First-principles data

When Ag7Se6Sn in R3 is calculated with DFT (r2SCAN), the electronic DOS at the Fermi energy is 0.68 per eV per atom.

We ran hybrid DFT (HSE06) on Cl6CrNiRb in P312 and found that its max abs(m) in Cr atomic spheres is 2.77 μB and its max abs(m) in Ni atomic spheres is 1.69 μB.

When AlCo3Zr2 in P6_3/mmc is calculated with DFT (r2SCAN), the reflectivity at 450 nm is 60 %, the reflectivity at 550 nm is 61 %, the reflectivity at 633 nm is 60 % and the reflectivity at 650 nm is 61 %.

We ran DFT (r2SCAN) on CdO6Pb2Te in C2/c and found that its Pb 6s PDOS per atom integrated over occupied states is 1.9, its band center ε_6s − E_VBM of occupied Pb states is -5.37 eV, its Pb 6p PDOS per atom integrated over occupied states is 1.0, its band center ε_6p − E_VBM of occupied Pb states is -3.00 eV, its Cd 4d PDOS per atom integrated over occupied states is 9.9 and its band center ε_4d − E_VBM of occupied Cd states is -6.87 eV.